First-principles data

YSn3As4 (space group Pm-3m) by HSE (remark: doubtful: it includes the strain energy of another functional's geometry) => ΔH_mix relative to SnAs (Fm-3m) and YAs (Fm-3m) 75.39 meV atom⁻¹